Compound; Symmetry; Case; Method; Remark; Result
rocksalt InN; -; -1.6% biaxial strain in the (001) plane; WC; -; "density of states within about 0.2 eV of the Fermi energy 0.023 states/eV per atom; strain energy 6.696 meV atom⁻¹; mean in-plane stress (negative in compression) -5.518 GPa"
Ba2RhPdSn4; Amm2; at 1.5 GPa; BEEF-vdW; -; density of states within about 0.2 eV of the Fermi energy 0.463 states/eV per atom
Mo2Ti2HfN5; R3m, rhombohedral; -; DFT (r2SCAN); -; density of states within about 0.2 eV of the Fermi energy 0.505 states/eV per atom
TcHgF6; C2/m, monoclinic; -; MGGAC; doubtful: the average over energy may be far from the value at the Fermi level itself, and can even change the other way; density of states within about 0.2 eV of the Fermi energy 0.977 states/eV per atom
SnCo2Ni5; I4/mmm, tetragonal; -; HSE03; -; "density of states within about 0.2 eV of the Fermi energy 0.408 states/eV per atom; spin polarisation near the Fermi level -38.66 %; largest on-site spin moment 2.257 μ_B"
CdSnBi2; Fm-3m; at 6 GPa; DFT-LDA; -; "density of states within about 0.2 eV of the Fermi energy 0.551 states/eV per atom; average vF 9.199 10⁵ m/s"
Ga2B2NAs3; Amm2, orthorhombic; -; AM05; -; density of states within about 0.2 eV of the Fermi energy 0.116 states/eV per atom
FeV3Nb2; R-3m, rhombohedral; -; DFT (r2SCAN); -; density of states within about 0.2 eV of the Fermi energy 0.832 states/eV per atom